Simulation summary

VFeAs2 (P21/m), (011) surface | r2SCAN | vacuum work function 4.93 eV
(30-32)-oriented GdPtSn surface (P-62m, #189) | r2SCAN | vacuum work function 3.74 eV
Y2Ni4Ga3 (R-3m), (01-12) surface, no spin | r2SCAN | vacuum work function 3.70 eV
(1 0 1)-oriented ZrAuGa2 surface (P4/mmm, #123) | PBEsol | vacuum work function 4.25 eV
(1 0 0)-oriented Fe4Ir surface (I4/m, #87) | r2SCAN | vacuum work function 4.23 eV
Mn5Co6Ga (Immm), (100) surface | r2SCAN | vacuum work function 4.46 eV
Mn3Pt5 (Cmmm), (221) surface | r2SCAN | vacuum work function 4.95 eV
(11-20)-oriented Fe5Co2 surface (R-3m, #166) | r2SCAN | vacuum work function 4.90 eV
(2 0 1)-oriented Hf2Ti3Si4 surface (P4_12_12, #92) | r2SCAN | vacuum work function 4.23 eV
(1 1 2)-oriented ScNiP surface (Pnma, #62), NM calculation | r2SCAN | vacuum work function 3.86 eV
TiIrZn (P63/mmc), (10-10) surface | r2SCAN | vacuum work function 3.11 eV
(1 0 2)-oriented Tb2AgZn surface (P4/mmm, #123) | r²SCAN+rVV10 | vacuum work function 3.50 eV
L10 CuAu (P4/mmm), (100) surface | r²SCAN+rVV10 | vacuum work function 4.71 eV
(3 0 1)-oriented trinickel boride surface (Pnma, #62), NM calculation | PBEsol | vacuum work function 5.10 eV
Ge3Se4 (C2/m), (110) surface | r²SCAN+rVV10 | vacuum work function 5.16 eV
YFe4Ge2 (Pnnm), (130) surface | r2SCAN | vacuum work function 4.11 eV